Calculated properties

CuAlGe2As4 (I-4)
functional: r²SCAN
calculated bandgap energy: 0.51 eV

cubic ZrTc2 (Fd-3m)
functional: a calculation of the electrons' pair interaction (RPA screening on LDA's bands, with Morel-Anderson retardation)
μ* (ħω_ph = 25 meV): 0.13

rhombohedral Ge4As2Te7 (R-3m)
functional: r²SCAN+rVV10
calculated bandgap energy: 0.14 eV

Nowotny–Juza LiCdP
functional: HSE
magnetic moment: 0.00 μB per atom

Tl5In(PO4)2 (P1)
functional: r²SCAN+rVV10
ρ: 7.46 g/cc
cohesive energy E_c: 4.47 eV/atom

orthorhombic KAlSiTe4 (I222)
functional: DD-r²SCANH with spin-orbit coupling
calculated bandgap energy: 2.02 eV

monoclinic scandium thiophosphate (C2/m)
functional: the Bethe-Salpeter equation (on r²SCAN's bands)
lowest singlet exciton binding energy from the Bethe–Salpeter equation: 0.456 eV
energy of the lowest singlet exciton relative to the lowest triplet: 117.1 meV

rhombohedral K4MgCl6 (R-3c), temperature: 300
functional: Boltzmann equation in r²SCAN
r²SCAN-calculated mean κ_ph at 300 K: 0.65 W m⁻¹ K⁻¹
worst-direction phonon thermal conductivity k_ph at 300 K (Boltzmann transport, r2SCAN): 0.57 W m⁻¹ K⁻¹
r2SCAN Boltzmann-transport lattice thermal conductivity anisotropy (highest/lowest direction) at 300 K: 1.38
average frequency-normalised phonon linewidth at 300 K (Boltzmann transport, r2SCAN): 6.3 %
Wigner coherence term as a fraction of the total lattice thermal conductivity at 300 K (r2SCAN, Boltzmann transport): 38 %

Ag2TlSb (P-6m2)
functional: r²SCAN
magnetic moment: 0.00 μB per atom

triclinic Sc(SCN)Cl2 (P-1)
functional: r²SCAN+D4
static ε_r: 6.4

hexagonal germanium diiodide (P63mc)
functional: r²SCAN+rVV10
static ε_r: 39.7

monoclinic Li2Tl2SiO4 (C2), wavelength: 1064
functional: crystal optics for second-harmonic generation (r²SCAN's bands, shifted to HSE06's gap)
SHG walk-off angle (best PM direction, 1064 nm fundamental): 1.8 degrees
double refraction for 1064 nm light: 0.117
min. phase-matched λ_2ω: 402 nm

NiAs-type scandium monotelluride
functional: PBEsol with the coupling to phonons
electronic heat capacity coefficient γ_el: 5.17 mJ/(mol K²)

orthorhombic CsPtH (Cmcm)
functional: r²SCAN
magnetic moment: 0.00 μB per atom

Sr2ZrTeO6 (R-3)
functional: r²SCAN
calculated bandgap energy: 2.08 eV

cubic Li2ZnSb (F-43m)
functional: r²SCAN+rVV10
ρ: 4.51 g/cc
E_hull (compound itself excluded from the hull): 295 meV per atom
cohesive energy E_c: 2.16 eV/atom
DOS at E_F: 0.69 per eV per atom
measured: density 4.93 g/cm³ (CuHg2Ti type, Zn/Li disordered on two sites, X-ray diffraction)

monoclinic LiInGe2Se4 (C2/m)
functional: r²SCAN, of the electrons alone, at long wavelengths
birefringence: 0.186
n: 3.825

tetragonal sodium magnesium phosphate (I-4)
functional: r²SCAN, of the electrons alone, at long wavelengths
n: 1.487
birefringence: 0.012

cubic NaMoO3 (Pm-3m), element: Na
functional: PBEsol, harmonic
lowest zone-centre optic phonon wavenumber calculated with PBEsol (negative when imaginary): 116 cm⁻¹
highest Γ-point phonon frequency without LO-TO splitting (PBEsol): 630 cm⁻¹
lowest phonon frequency at cell-doubling q-points (PBEsol, negative if imaginary): -72 cm⁻¹
PBEsol minimum phonon frequency ω_min (negative if imaginary, otherwise set to 0): -72 cm⁻¹
PBEsol highest phonon frequency ω_max: 863 cm⁻¹
ω_tilt of the octahedra (PBEsol, negative if imaginary): -56 cm⁻¹

rhombohedral KTaTe2 (R3m)
functional: r²SCAN+rVV10
magnetic moment: 0.00 μB per atom

monoclinic Zr2Te3Cl8 (C2)
functional: HSE06 with spin-orbit coupling
difference between the minimum direct gap and the fundamental gap (HSE06+SOC): 0.10 eV
valley splitting at the valence band maximum (HSE06): 436 meV

rhombohedral Lu5SbTe4 (R-3m)
functional: r²SCAN
ρ: 9.12 g/cc
E_hull (compound itself excluded from the hull): 58 meV per atom
cohesive energy E_c: 4.58 eV/atom
DOS at E_F: 0.47 per eV per atom

trigonal Li3H2 (P-3m1)
functional: r²SCAN+rVV10, from the optical spectrum
Drude plasma energy ħω_p: 3.68 eV

tetragonal LuCo2B2 (I4/mmm)
functional: r²SCAN, from the optical spectrum
Drude plasma energy ħω_p: 4.89 eV

Mg4Hg3Pb (Im-3m)
functional: anisotropic Eliashberg theory in PBEsol
superconducting transition temperature from anisotropic Eliashberg theory: 1.3 K

monoclinic AgNbCl6 (C2), start: r²SCAN
functional: GW (G0W0 from r²SCAN)
calculated bandgap energy: 2.52 eV

orthorhombic Li2NiCrO4 (Cmmm)
functional: r²SCAN+U
ρ: 4.77 g/cc
E_hull (compound itself excluded from the hull): 109 meV per atom

tetragonal strontium diazenide (I4/mmm)
functional: GGA-PBEsol
electron-phonon resistivity at 300 K: 13.0 μΩ-cm

trigonal Ta2NbS6 (P-31m)
functional: optB86b-vdW
calculated bandgap energy: 0.00 eV

tetragonal Sr2Au2O5 (P42/m)
functional: HSE
calculated smallest direct band-gap energy E_g,dir: 0.75 eV

monoclinic PbGe5Te6 (Cm)
functional: r²SCAN+rVV10
volume per atom: 28.7 Å3/atom

monoclinic (NH4)3Si4H8Cl3 (P2)
functional: r²SCAN
magnetic moment: 0.00 μB per atom